Formula  Symmetry  Theory  Refractive index at 589 nm (along a)  Refractive index at 589 nm (along b)  Refractive index at 589 nm (along c)
CuYCaS3  Pnma, orthorhombic  r²SCAN shifted to the HSE06 gap  2.51  2.61  2.63